## nitrogen on the oxygen site near the interface of a-HfO₂ on a-InGaZn₄O₇, interface 2, depth 0.7 Å into a-HfO₂, 3 hafnium neighbors
HSE results
remark: one site in one model; its depth differs with its charge
net spin magnetic moment in charge state +3: 2 μB
length of the shortest bond formed by the N atom, with O, charge state +3: 1.215 Å
IAO partial charge on N (charge state +3): -0.18 e
Hirshfeld spin on the main spin-bearing atom, N, q = +3: 0.92 μB

## HfC (Fm-3m), Ti migration by the vacancy mechanism, on Hf's site, paired with a vacancy of Hf
r²SCAN results
remark: this method missed its lab check; a lower path may be missing
diffusion activation energy at constant vacancy concentration: 5.08 eV

## wurtzite GaN, Ga-site Li next to N-site As, charge -1, spin 1/2, about C3v symmetry, nucleus: Ga with 4 N at 1.90 to 1.97 Å and 1 Li at 2.64 Å, 4.64 Å from the atom with the most spin, mean of 3 alike
DD-PBE0 on HSE06 geometries results
remark: the isotropic part lacks core polarization
⁶⁹Ga isotropic hyperfine coupling: 1.20 MHz
⁶⁹Ga anisotropic hyperfine parameter b (A∥ = a + 2b): 3.30 MHz

## clean Ni(111), ordered monolayer of the phosphonic acid C6H7O3P (R-PO(OH)2 → RPO3* + H2, R = phenyl), coverage 4.81 molecules nm⁻², 2 per surface cell
rev-vdW-DF2 results
remark: not checked against measurements; uncertain by about 0.2 μB
adsorbate-induced shift in the spin moment of the FM slab: 0.8 μB per molecule

## non-crystalline In-Zn oxide of metal composition In:Zn = 2:1, O atom (bonded to 3 In and 1 Zn at 2.06 to 2.30 Å), melt-quench model no. 6, without defects
HSE06 on r²SCAN geometries results
remark: such values missed their lab check; a learned potential made the glass
oxygen-17 quadrupolar coupling C_Q: 1.65 MHz

## non-crystalline In-Ga oxide of metal composition In:Ga = 3:1, O atom (bonded to 4 In; 2.58 Å from the defect) at an O vacancy holding one H (charge +1; as H on metal; the missing O was bonded to 3 In and 1 Ga; nearest metals In at 2.0 Å, In at 2.1 Å, Ga at 2.1 Å, In at 2.7 Å and Ga at 3.7 Å)
LAK on r²SCAN geometries results
remark: such values missed their lab check; a learned potential made the glass
oxygen-17 quadrupolar coupling C_Q: 2.11 MHz

## free-standing (100) ZnO slab (bct, P42/mnm) comprising 6 cation layers, 2×1 slab with H₂O adsorbed on both sides, 4 per 36 Å² on each, indexed to a 5.5 × 5.5 × 3.3 Å cell
one-shot HSE06 on r²SCAN+rVV10 orbitals and geometries results
remark: not checked against measurements
total energy referenced to the bulk P63mc wurtzite crystal and isolated H₂O molecules (T = 0 K): -93.7 meV per cation
energy of the parent crystal relative to bulk wurtzite (P63mc): 50.7 meV per cation

## Si-site Ta at the Σ11 symmetric tilt grain boundary with (113) boundary plane and [1-10] tilt axis in fluorite NiSi₂, area per solute atom of 0.72 nm²
RPBE results
remark: not checked against measurements; the cut leaves faces that lie above the crystal's plain ones
solute-induced change in the work of separation per solute atom in the Rice-Wang model, lowest-energy site on either fracture surface (negative = embrittling): 1.22 eV

## m-ZrO₂, interstitial O next to Zr-site Hf, charge -1, spin 1/2, about C1 symmetry, nucleus: O with 3 Zr at 2.05 to 2.16 Å, 2.51 Å from the atom with the most spin
PBEsol on HSE06 geometries results
remark: this charge is never the stable one
¹⁷O isotropic hyperfine coupling constant: -6.73 MHz
anisotropic ¹⁷O hyperfine coupling constant b (A∥ = a + 2b): -7.46 MHz
spin-up minus spin-down electron count in the atom's Voronoi cell: 0.046 electrons

## amorphous Ga-Zn oxide (Ga:Zn = 5:1), O atom (bonded to 3 Ga; 2.34 Å from the defect) at an O vacancy (charge +2; the missing O was bonded to 3 Ga; nearest metals Ga at 2.2 Å, Ga at 2.4 Å, Ga at 2.5 Å, Ga at 2.5 Å and Ga at 2.8 Å)
HSE06 on r²SCAN geometries results
remark: such values missed their lab check; a learned potential made the glass; includes a lasting rearrangement of the glass
oxygen-17 quadrupolar coupling C_Q: 6.69 MHz

## monoclinic HfO₂, missing O atom next to Hf-site Zr, charge -1, spin 1/2, on the O site with 4 Hf at a mean 2.20 Å, about C1 symmetry, nucleus: Zr with 6 O at 2.12 to 2.28 Å, part of the defect and with the most spin
r²SCAN on HSE06 geometries results
remark: not checked against measurements
⁹¹Zr nuclear quadrupole coupling constant (NQCC): -25.0 MHz

## bond scission of adsorbed Al(CH₃)F₂ that gives AlF₂* and CH₃* on the Al-terminated (10-11) surface of Ni₂Al₃
harmonic transition-state theory on r²SCAN+rVV10//rev-vdW-DF2 results
remark: the same calculation in rev-vdW-DF2 missed its lab check on barriers
log10 of the forward rate constant in s⁻¹ at 200 °C: 3.2
log10 of the forward rate constant in s⁻¹ at 300 °C: 4.9
log10 of the forward rate constant in s⁻¹ at 400 °C: 6.0
log10 of the reverse reaction rate per site in s⁻¹ at unit coverages and 300 °C: 8.3
reactive sticking coefficient at 300 °C (log10): 0.0

## indium on the silicon site near the interface of a-SiO₂ on a-InGaZnO₄, 5.8 Å into the amorphous SiO2 from interface 2, at a site bonded to 4 O, Fermi level at the VBM of amorphous InGaZnO4, against tetragonal In and Si
r²SCAN results
remark: one site in one model; not checked against measurements
E_f (q = 0): 7.41 eV
E_f (q = -1): 7.64 eV

## bare TiN(100), surface Ti atom (bonded to 5 N, and to C of the adsorbate; level with the adsorbate-free surface's top heavy atom) beside intact adsorbed CF3, coverage 0.86 per nm²
r²SCAN ΔSCF on r²SCAN+rVV10 geometries results
remark: its lab check passed, but had no case like this
XPS chemical shift of Ti 2p3/2 from the substrate component: 0.20 eV
Ti 2p3/2 CLS in the initial-state approximation, relative to the substrate peak: 0.21 eV
final-state component of the Ti 2p3/2 CLS (referenced to the substrate line): -0.01 eV

## gaseous Pt(OH)(dmap), name: (1-dimethylamino-2-propoxo)(hydroxo)platinum
r²SCAN-D4//ωB97X-D3(BJ) results
remark: not checked against measurements
first vertical ionization energy: 7.32 eV
adiabatic ionisation potential (AIP): 6.93 eV
vertical electron affinity (VEA): 0.34 eV
electron affinity E(optimized neutral) − E(optimized anion): 0.95 eV

## reaction Ru(hfac)2(CO)2* → Ru(hfac)2(CO)* + CO* on Ru(0001) precovered with 13.2 Al per nm², 1.59 nm² cell, hfac: hexafluoroacetylacetonate
harmonic transition-state theory on RPBE//rev-vdW-DF2 results
remark: the surface itself rearranges; the search may have missed a lower arrangement of the layer; may be too fast, as any rise to the separated fragments isn't counted
reactive sticking coefficient at 300 °C (log10): -12.1

## non-crystalline In-Ga oxide of metal composition In:Ga = 1:5, Ga atom (bonded to 4 O; 3.38 Å from the defect) at an O vacancy (charge +2; the missing O was bonded to 1 In and 2 Ga; nearest metals Ga at 2.4 Å, Ga at 2.6 Å, In at 2.6 Å, In at 3.0 Å and Ga at 3.1 Å)
LAK on r²SCAN geometries results
remark: such values missed their lab check; a learned potential made the glass; includes a lasting rearrangement of the glass
C_Q (e²qQ/h) of ⁷¹Ga: -13.9 MHz

## a Ga vacancy near the interface of pseudomorphic Al0.25Ga0.75N on GaN(0001), 4.2 Å into the GaN from interface 2, the N face, (000-1), of GaN against Al0.25Ga0.75N, at a site bonded to 4 N
TASK results
remark: one site in one model; the defect moves or rebonds away from this site; includes a wider rearrangement of the stack; a broken-symmetry spin state; the same calculation in HSE06 missed its lab check
effective electron correlation energy, U_eff, of the defect in charge state +2: -0.97 eV

## the transition state for diffusion of C into the ferromagnetic Co(0001) surface, 2.1 C atoms/nm², between its most stable site up to 2.15 Å deep and that 2.15 to 4.3 Å deep
rev-vdW-DF2 results
C height above the topmost atoms of the clean surface: -1.79 Å
nearest-neighbor C–Co distance: 1.72 Å
QTAIM charge of C: -0.64 e
net change in the slab magnetic moment: -3.1 μB

## amorphous In-Ga-Zn oxide (In:Ga:Zn = 10:1:1), O atom (of a hydroxyl; neighbours Zn at 1.99 Å (which has 5 O), In at 2.25 Å (6 O), In at 2.33 Å (5 O); H at 0.988 Å; 0.99 Å from the defect) at interstitial H (charge +1; as a hydroxyl; nearest metals Zn at 2.5 Å, In at 2.8 Å, In at 2.9 Å, In at 2.9 Å and In at 3.0 Å)
r²SCAN results
remark: not checked against measurements; a learned potential made the glass; without the cell's charged background, about 0.2 eV higher per unit of positive charge; with the core hole its sign may differ
O 1s binding energy shift in the initial-state approximation, relative to the O mean in the pristine film: 0.74 eV
initial-state ΔBE(O 1s) vs. the same atom without the defect: 1.15 eV

## beta-Ga₂O₃ (C2/m, no. 12), Ga-site Be next to Ga-site Al, charge +1, spin 1, on the Ga site with 4 O at a mean 1.84 Å and the Ga site with 6 O at a mean 2.00 Å, about C1 symmetry, nucleus: O with 1 Be at 1.80 Å and 2 Ga at 2.16 to 2.18 Å, with the most spin
HSE results
spin-up minus spin-down p occupation in the atom's PAW sphere: 0.736 electrons

## anatase TiO2 with 1 Nd for Ti and 1 Ta for Ti in 16 formula units, lowest arrangement found, stress-free, space group P1, the ideal anatase cell's axes a ≤ b
GGA-PBEsol results
remark: not checked against measurements; functionals disagree on whether it's polar; includes local shifts around the defects
average polar displacement of Ti along a: 0.020 Å
mean Ti polar displacement along the b axis: 0.008 Å
average polar shift of Ti in the c direction: 0.029 Å

## reaction Ti(N(CH3)2)3Cp(g) + 13 AlH(CH3)2(g) → Al3Ti(s) + Al(CH3)2Cp(g) + 9 Al(CH3)3(g) + 3 HCN(g) + 19/2 H2(g)
r²SCAN+rVV10//rev-vdW-DF2 results
remark: this method missed its lab check, putting depositions too far uphill
reaction energy from total electronic energies: 0.38 eV
free energy change of the reaction at 200 °C, 1 bar of each gas: -4.97 eV
free energy change of the reaction at 300 °C, 1 bar of each gas: -5.94 eV
free energy change of the reaction at 400 °C, 1 bar of each gas: -6.91 eV

## InGaZnO₄ in a low-density amorphous state at 5.53 g/cm³, O atom (of a hydroxyl; neighbours In at 2.19 Å (which has 6 O), In at 2.20 Å (6 O), Zn at 2.27 Å (4 O); H at 0.981 Å; 0.98 Å from the defect) at interstitial H (charge +1; as a hydroxyl; nearest metals In at 2.6 Å, In at 2.6 Å, Zn at 2.8 Å, Ga at 3.0 Å and Ga at 3.0 Å), broadened by 1 eV, energy scale aligned to the experimental peak of ZnO
r²SCAN with a full core hole results
remark: not checked against measurements; a learned potential made the glass
O K-edge XANES peak height (absolute cross section, peak 1 of 3): 1.52 Mb
X-ray absorption cross-section σ at the 2nd of 3 O K-edge peaks: 0.76 Mb
O K-edge XANES peak cross-section (peak 3 of 3): 0.61 Mb

## Si(111) surface with each topmost Si atom capped by one CH₃, reacted RuO4 (split into HORu (with H from the slab, on C) and 3 × O (on Si)), coverage 0.87 × 10¹⁴ cm⁻²
r²SCAN on r²SCAN+rVV10 geometries results
remark: other products may be lower
adsorbate-induced vacuum level shift relative to the adsorbate-free surface: 0.85 eV

## amorphous In-Ga-Zn oxide (In:Ga:Zn = 1:2:1), Ga atom (bonded to 5 O; 2.65 Å from the defect) at interstitial H (charge +1; as a hydroxyl; nearest metals Zn at 2.2 Å, Zn at 2.6 Å, Ga at 2.7 Å, Ga at 2.8 Å and In at 2.9 Å)
r²SCAN results
remark: not checked against measurements; a learned potential made the glass; without the cell's charged background, about 0.2 eV higher per unit of positive charge; with the core hole its sign may differ
Ga 1s binding energy shift in the initial-state approximation, relative to the Ga mean in the pristine film: -0.10 eV
initial-state ΔBE(Ga 1s) vs. the same atom without the defect: 0.22 eV

## non-crystalline In-Zn oxide of metal composition In:Zn = 1:1, In atom (bonded to 6 O at 2.12 to 2.55 Å), melt-quench model no. 5, without defects
r²SCAN results
remark: such values missed their lab check, which had only other elements; a learned potential made the glass
¹¹⁵In C_Q: 99 MHz
quadrupole asymmetry parameter η: 0.77

## zinc-blende GaAs (F-43m, no. 216), Fe interstitial, charge +1, spin 3/2, about C3v symmetry, nucleus: Ga with 4 As at 2.45 to 2.47 Å, 4.75 Å from the atom with the most spin, mean of 3 alike
r²SCAN on HSE06 geometries results
spin-up minus spin-down electron count in the atom's Voronoi cell: 0.007 electrons

## cubic Y₂O₃ (Ia-3, no. 206), Y-site Zr next to O-site F, most stable geometry for each charge state
HSE results
remark: the supercell may bias an open shell's anisotropy; not checked against measurements
ΔE_form at ε_vol = -1.5% (hydrostatic), q = +1, E_F at VBM: -34 meV
ΔE_form at ε_vol = +1.5% (hydrostatic), q = +1, E_F at VBM: 27 meV
formation energy relative to the unstrained crystal at -2% biaxial strain in the (001) plane, most stable orientation, defect charge +1, Fermi energy at the valence band edge: -31 meV
formation energy relative to the unstrained crystal at +2% biaxial strain in the (001) plane, most stable orientation, defect charge +1, Fermi energy at the valence band edge: 50 meV
strain-induced shift in formation energy for the lowest-energy defect orientation, uniaxial stress along [110], -1% strain, q = +1, E_F = E_VBM: -39 meV
strain-induced shift in formation energy for the lowest-energy defect orientation, uniaxial stress along [110], +1% strain, q = +1, E_F = E_VBM: -12 meV

## the gas-phase dissociative electron attachment e⁻ + ScCl3(NMe3) → ScCl2(NMe3) + Cl⁻
r²SCAN-D4//ωB97X-D3(BJ) results
remark: not checked against measurements
thermodynamic threshold (T = 0 K): 1.87 eV

## Al(Me-amd)I2 adsorbed on Al/Cu-terminated η2-CuAl(001) (axes b < c < a), Me-amd: N,N'-dimethylacetamidinate
RPBE//rev-vdW-DF2 results
remark: the same calculation in rev-vdW-DF2 missed its lab check
ΔE_ads (negative for stable adsorption): -0.66 eV
energy of formation from Al(s), CH₄(g), NH₃(g), HI(g) and H₂(g): 1.56 eV

## a Si vacancy with added 4 H near the interface of SiO2 on Si0.75Ge0.25(001) strained to Si, 3.5 Å into the Si0.75Ge0.25 from interface 1
r²SCAN results
remark: one site in one model; this method missed its lab check
Si–H separation at charge state 0: 1.470 Å
harmonic ν(Si-H) at charge state 0: 2292 cm-1
fundamental Si-H stretch frequency (anharmonic), charge state 0: 2220 cm-1
harmonic Si-D stretching-mode wavenumber in the 0 charge state: 1649 cm-1
anharmonic fundamental Si–²H stretch wavenumber, charge state 0: 1612 cm-1